Ag₃SnSe₄ (I4̄2m), face: (0 0 1); r2SCAN+rVV10, with faces that a learned potential relaxed and DFT didn't; E_f (5 nm NP, from slabs relaxed by MLIP, not DFT): -0.126 eV/atom
weberite-type Ag2NiCrF7 (Imma); r2SCAN+U, with faces that a learned potential relaxed and DFT didn't; E_f (5 nm NP, from slabs relaxed by MLIP, not DFT): -2.112 eV/atom
Ti₂VO₅ (C2/c); r2SCAN, with faces that a learned potential relaxed and DFT didn't; E_f (5 nm NP, from slabs relaxed by MLIP, not DFT): -2.978 eV/atom
ScPtSn (P6̄2c); r2SCAN+rVV10, with faces that a learned potential relaxed and DFT didn't; E_f (5 nm NP, from slabs relaxed by MLIP, not DFT): -0.858 eV/atom